Simulation summary

crystal	symmetry	case	theory	remark	result
α-quartz SiO2	P3221	S on O's site next to Sn on Si's site, charge -1, spin 1/2, about C1 symmetry, nucleus: Si with 4 O at 1.57 to 1.63 Å, 3.37 Å from the atom with the most spin	DD-PBE0 on HSE06 geometries	-	Voronoi spin population of the atom 0.001 electrons
Al(CH₃)₃* on Al-terminated Al₃Ta(110) precovered by CH₃* at 8.6 nm⁻²	-	1.4 nm² cell	RPBE//rev-vdW-DF2	the same calculation in rev-vdW-DF2 missed its lab check on clean surfaces; an adsorbed state may be short-lived; it may split as it lands; the layer has a lower arrangement that the search missed; it binds differently on the clean surface	change in adsorbate binding energy from the clean surface (positive = weakened, negative = strengthened) 0.42 eV
amorphous InGaZnO₄ with a surface OH density of 6.9 nm⁻²	-	band of the Ga-O stretch of O bonded to Ga and Si (mixed with the Si-O stretch of O bonded to Ga and Si; 2 modes per cell) at the reacting site after the step O-H* + O-SiH2(NEt2)* → (O)2SiH2* + HNEt2 (earlier: SiH2(NEt2)2 binds at O-H and loses NEt2 as HNEt2), 1.2 nm² cell	rev-vdW-DF2	one small patch, and a learned potential made the glass; the product may have lower forms	average length of the stretching bonds 1.812 Å
SiH₂Cl₂* dissociation to SiH₂Cl* + Cl* over Si-precovered, Si-terminated Mo₃Si(110) (8.9 adatoms/nm²)	-	1.35 nm² cell	r²SCAN+rVV10//rev-vdW-DF2	the same calculation in rev-vdW-DF2 missed its lab check on clean surfaces' barriers	forward activation barrier from the adsorbed reactant 0.68 eV; reverse barrier height, E_b,rev, from products at infinite separation on the surface 1.69 eV; TS energy vs. gas-phase reactant 0.24 eV
amorphous In-Zn-O with In:Zn = 1:5	-	Zn atom (bonded to 3 O; to 4 O without the defect; 2.24 Å from the defect) at an O vacancy (charge +2; the missing O was bonded to 4 Zn; nearest metals Zn at 2.2 Å, Zn at 2.2 Å, Zn at 2.3 Å, Zn at 2.6 Å and In at 2.9 Å)	HSE06 on r²SCAN geometries	such values missed their lab check; a learned potential made the glass	⁶⁷Zn C_Q 45.8 MHz
amorphous In-Ga-Zn oxide (In:Ga:Zn = 1:1:2)	-	O atom (bonded to 1 In and 3 Zn; 3.78 Å from the defect) at an O vacancy holding one H (charge -1; as H on metal; the missing O was bonded to 1 In and 3 Zn; nearest metals Zn at 1.7 Å, In at 1.8 Å, Zn at 2.2 Å, Zn at 2.5 Å and Zn at 3.5 Å)	LAK on r²SCAN geometries	such values missed their lab check; a learned potential made the glass; it may ionize in a larger cell; metals trap two of the electrons, and in HSE06 such forms are almost never as stable as charge +1	¹⁷O quadrupolar coupling constant C_Q 2.89 MHz
SiHCl₃ adsorption on chlorinated rutile-phase TiO₂(110) (2.6 Cl_t and 2.6 Cl_br per nm²)	-	coverage 0.87 per nm², intact	r²SCAN+rVV10 in VASP	not checked against measurements; depends on the slab's thickness	adsorption energy (negative if bound) -0.66 eV
GaN(0001) with θ(Cl) = 3/4 ML, 1 ML being one per top Ga	-	one impact of a neutral 25 eV Ar atom, incident along the normal, aimed at a point 0.1 Å from the highest atom, which is Cl, on a line that passes 0.13 Å from Cl 2.1 Å above the top and 0.40 Å from Ga at the top, slab at 0 K	r²SCAN molecular dynamics	one trajectory, not a mean	largest depth attained by Ar along the inward normal from the uppermost host atom (negative above it) -3.25 Å; smallest projectile–Cl internuclear distance during the collision 1.60 Å
freestanding (101)-oriented ZrO₂ thin film 8 cation layers thick, cut from the ferroelectric orthorhombic Pca2_1 phase	-	polar axis c, with 3 × (O replaced by NH) on each face per 37 Å² cell	one-shot HSE06 on r²SCAN+rVV10 orbitals and geometries	not checked against measurements; includes the effect of the field from its faces' net charge; it may have no barrier to the lower form; only metastable	surface excess energy per unit area, averaged over the top and bottom surfaces and referenced to the crystal and free NH₃ and H₂O at 0 K 2.912 J m⁻²; formation energy relative to bulk monoclinic P21/c and gas-phase NH₃ and H₂O at 0 K 904.8 meV per cation
amorphous In-Ga-O with In:Ga = 2:1	-	O atom (bonded to 3 In and 1 Ga at 2.00 to 2.29 Å), defect-free, quenched sample 6	HSE06 on r²SCAN geometries	such values missed their lab check; a learned potential made the glass	¹⁷O quadrupolar coupling constant C_Q 1.07 MHz
amorphous In-Ga-Zn oxide (In:Ga:Zn = 1:1:4)	-	Zn atom (bonded to 3 O; 3.96 Å from the defect) at interstitial H (charge -1; as a hydroxyl; nearest metals Zn at 2.5 Å, In at 2.6 Å, Zn at 2.9 Å, In at 2.9 Å and Zn at 3.4 Å)	r2SCAN meta-GGA	such values missed their lab check; a learned potential made the glass; metals trap two of the electrons, and in HSE06 such forms are almost never as stable as charge +1; includes a lasting rearrangement of the glass	⁶⁷Zn C_Q 60.2 MHz; EFG asymmetry parameter η 0.43
amorphous In-Ga-Zn-O (In:Ga:Zn = 4:1:1)	-	O atom (neighbours In at 2.19 Å (which has 6 O), In at 2.21 Å (4 O), In at 2.23 Å (6 O), In at 2.23 Å (6 O); 2.85 Å from the defect) at interstitial H (charge -1; as H on metal; nearest metals In at 1.8 Å, In at 3.1 Å, In at 3.4 Å, In at 3.5 Å and In at 3.5 Å)	r2SCAN meta-GGA	not checked against measurements; a learned potential made the glass; usually not the lowest form at this charge; without the cell's charged background, about 0.2 eV higher per unit of positive charge; with the core hole its sign may differ	initial-state O 1s core-level binding energy shift relative to the O average in the defect-free film -0.27 eV; initial-state contribution to the O 1s binding energy shift, referenced to the same atom with no defect present -0.22 eV
amorphous In-Ga-Zn-O (In:Ga:Zn = 5:1:6)	-	Zn atom (bonded to 5 O at 2.01 to 2.19 Å), defect-free, quenched sample 5	HSE06 on r²SCAN geometries	such values missed their lab check; a learned potential made the glass	⁶⁷Zn C_Q 7.1 MHz
gaseous Si(OH)(OtBu)	-	name: (tert-butoxo)(hydroxo)silicon	binary-encounter-Bethe (BEB) theory on G0W0 levels//ωB97X-D3(BJ)	not checked against measurements	electron energy at the peak of the ionisation cross section 76 eV
rutile SnO₂	-	Mo_Sn center, net spin 1 μB at charge +1 and 2 μB at charge 0	DD-r²SCAN	-	E(+/0) - E_VBM 3.01 eV; E_CBM - E(+/0) 0.98 eV
SiO₂/Si(111)	-	O atom (bonded to 2 Si at 1.63 to 1.66 Å with an angle of 137°; 3.3 Å from the defect's centre; 0.8 Å into the amorphous SiO2 from the interface) at interstitial H (charge 0; spin moment 1 μB; 2.0 Å into the amorphous SiO2 from the interface) in a stack	PBEsol ΔSCF on HSE06 geometries	atoms' shifts narrowly missed their lab check; one small model of the interface; a bond of the stack has broken	ΔE_B^initial(O 1s) vs. the same atom without the defect 0.03 eV; final-state relaxation contribution to the O 1s BE shift vs. the same atom with no defect -0.02 eV